[r2SCAN+rVV10] amorphous HfO2 with 6.7 OH per nm², HfCl4 adsorbed on a full inhibitor layer of butyl(dimethylamino)dimethylsilane (bound by SiMe2(nBu)(NMe2) + H* → SiC6H15* + C2H7N; 2.5 per nm²), 1.19 nm² cell (remark: not checked against measurements; one patch of a glass that a learned potential made): non-dissociative adsorption energy (negative if bound) = -0.48 eV
[optB88-vdW//r2SCAN+rVV10] W (110), bare, H2 adsorbed on a full inhibitor layer of CF3COOH (bound by CF3COOH → C2OF3* + O* + ½ H2; 3.4 per nm²), 1.48 nm² of surface per supercell (remark: r2SCAN+rVV10 missed its lab check on layers' densities and losses): non-dissociative adsorption energy (negative if bound) = 0.03 eV